Simulation summary

1. AuIn2Sb (No. 216): DFT-LDA cell volume per atom 23 Å3/atom
2. ScGaN2 (P4/mmm), -1.6% uniaxial strain along [100]: PET-OMAD-S (machine-learned potential) cell volume per atom 10 Å3/atom
3. Mo4Nb (No. 69): DFT-LDA electronic density of states near the Fermi level (within about 0.2 eV) 0.547 states/eV per atom
4. Zn5S4Se (R3m): r²SCAN+D4 enthalpy of formation -1.0 eV per atom
5. AlInN2 (No. 122): GGA-PBE enthalpy of formation -0.6 eV per atom
6. yttrium orthoferrite (No. 221), at the lattice parameters of YAlO3: r2SCAN meta-GGA net spin moment 0.6 μ_B/atom
7. 2H-LiNbS2, under uniaxial strain of -3.6% in the [11-20] direction: GGA-PBEsol wavenumber of the lowest-lying optical phonon at the Brillouin zone centre (negative if imaginary) 61.09 cm^-1
8. ClINi, atomically thin sheet, in-plane εxx = εyy = +1.2%: GGA-PBEsol (remark: doubtful) ionisation energy 4.9 eV